Compound & Symmetry & Case & Functional & ⟨δ⟩ relative to α-Fe [mm/s] \\
\hline
orthorhombic Al$_3$Fe$_7$H$_2$ & No. 65 & Mössbauer signal from 57Fe nuclei & r2SCAN & 0.27 \\
orthorhombic Fe$_6$TiSi$_5$ & No. 71 & Mössbauer signal from 57Fe nuclei & r2SCAN & 0.16 \\